When SbInF₆ (No. 148) (on the lattice of SbRhF6) is calculated with evGW0@PBEsol, the theoretical band gap is 5.57 eV.
We ran HSE on Hg₂MnZnS₂Se₂ (No. 1) (+3% biaxial strain in the (001) plane) and found that its theoretical band gap is 1.22 eV.
We ran GGA-PBEsol on Mg₂Cd₄S₃Se₃ (No. 8) (remark: doubtful) and found that its mean electron mass is 0.26 m_e.
We ran GGA-PBEsol on RbICl2 (P63/mmc) and found that its static permittivity is 5.4.
When Sc₄Bi₂AsTe (No. 65) is calculated with HISS (remark: without LO-TO splitting), the top optical phonon is 267 cm-1.
We ran HSE on Ca₂MgS₃ (No. 164) and found that its theoretical smallest direct gap is 4.460 eV.
We ran rev-vdW-DF2 on Y₂Pt₃PdAl₂ (No. 156) (remark: doubtful: it includes the strain energy of another functional's geometry) and found that its energy of formation is -1.14 eV/atom.
When CaLaRu₂Sn₂ (No. 99) (+3% biaxial strain in the (001) plane) is calculated with HSE, the volume is 25.4 Å³/atom.